Computed values

[HISS] HgAsP (P3m1), (11-20) surface, 5.2 Å film: theoretical lowest direct band-gap energy E_dir = 1.390 eV
[HSE06] Na2TiTeO6 (R-3), neutral Te-on-Ti antisite, 40-atom cell: theoretical max. energy gap near E_F = 1.927 eV, theoretical energy of the lowest unoccupied state relative to the highest occupied state = 1.927 eV
[r2SCAN] Ga3Al2P3Sb2 (R3m): lattice constant a = 4.056 angstrom, c = 49.85 angstrom
[HSE06] monoclinic Zn2SiF8 (C2/m, no. 12), S_F (2-fold site), substituted fraction x = 1/24: theoretical energy of the lowest unoccupied state relative to the highest occupied state = 3.053 eV, net spin magnetic moment per cell = 1 μB, largest atomic spin magnetic moment = 0.565 μB
[PBEsol] tetragonal calcium platinum silicide (CaPt3Si) (I4mm, no. 107), (100)-oriented surface, slab thickness = 4.0 Å: surface energy γ = 1.5 J/m^2
[HSE06] monoclinic Sc5CCl8 (C2/m, no. 12), N_Cl (site 2 of 4), substituted fraction x = 1/16: N(E) within ~0.4 eV of E_F = 0.208 states/eV per atom
[r2SCAN] tetragonal cesium rubidium telluride (CsRbTe) (P4/nmm, no. 129): mean atomic volume = 56 Å3/atom
[PET-MAD-S 1.6 (machine-learned potential)] tetragonal Mg2Y3Ag intermetallic (P4/mmm, no. 123), (110)-oriented surface, slab thickness = 10.4 Å: surface energy γ = 1.0 J/m^2